{"formula": "gaseous PtHMe3⁺", "case": "doublet, cation of: hydridotrimethylplatinum", "xc": "ωB97X-D3(BJ)", "Pt–H interatomic distance (central atom to ligand) [Å]": 1.510, "smallest platinum–carbon internuclear separation (central atom to ligand) [Å]": 2.015, "longest Pt(center)–C(ligand) distance [Å]": 2.138, "minimum bond angle θ(C–Pt–C) [deg]": 92, "largest C–Pt–C bond angle [deg]": 137, "smallest carbon–platinum–hydrogen angle [deg]": 91}
{"formula": "the gas-phase ligand exchange PtF6 + Si2H6 → PtHF5 + SiH3SiH2F", "xc": "ωB97X-D3(BJ)", "remark": "a species has a lower, rearranged form", "interatomic distance R(Pt-H) of the newly created bond in the first product [Å]": 1.54, "Mayer bond order of the first product's new platinum–hydrogen bond": 0.87, "Hirshfeld atomic charge of platinum in product 1 [e]": 0.90}
{"formula": "gas-phase ligand exchange Pt(MeCp)(CH3)3 + AlH3 → PtH(CH3)3 + AlH2(MeCp)", "xc": "ωB97X-D3(BJ)", "remark": "a species has a lower, rearranged form", "interatomic distance R(Pt-H) of the newly created bond in the first product [Å]": 1.64, "Mayer bond order of the first product's new platinum–hydrogen bond": 0.82, "Hirshfeld atomic charge of platinum in product 1 [e]": 0.46}